* monoclinic ordered Cd0.75Zn0.25S0.25Se0.75 [Cm, monoclinic], biaxially strained by +3% in the (001) plane, cell otherwise fixed: PET-OMAD-S (machine-learned potential) total energy per atom referenced to zero strain 16.26 meV per atom, direction-averaged in-plane stress σip (positive for tension) 3.172 GPa